DFT results

r2SCAN+rVV10 gives AgInMn2Te4 (space group I-42m, tetragonal) a shear modulus G of 12 GPa and a Young's modulus (Y) of 34 GPa.
r²SCAN gives Bi7PdZr3 (space group Pnma, orthorhombic) a shear modulus G of 40 GPa and a Young's modulus (Y) of 104 GPa.